Computed values

When the reaction HfI4 → HfI3* + I* at a full inhibitor layer of acetic acid (bound by AcOH → C2H3O2* + ½ H2; 7.6 per nm²) on clean (0001) facet of Ru (lateral cell area: 1.57 nm²) is calculated with optB88-vdW//r2SCAN+rVV10 (remark: not checked against measurements; from a constrained structure, not a true saddle; the inhibitors move aside, over an unknown barrier; the top may be a constrained point on the way into the layer), the transition-state energy relative to the separated reactants is 0.62 eV and the change in transition-state energy on inhibition, inhibited minus uninhibited, most favourable site on each surface is 5.26 eV.